First-principles data

pyrite-type N₂Si, Sn on the Si site (Sn_Si), 1 out of 16; r2SCAN+rVV10; calculated widest gap near the Fermi level: 5.259 eV; calculated gap between filled and empty levels: 5.259 eV
monoclinic MgPb₃S₅Sn (No. 8); HSE06 hybrid DFT; calculated widest gap near the Fermi level: 0.893 eV; calculated gap between filled and empty levels: 0.893 eV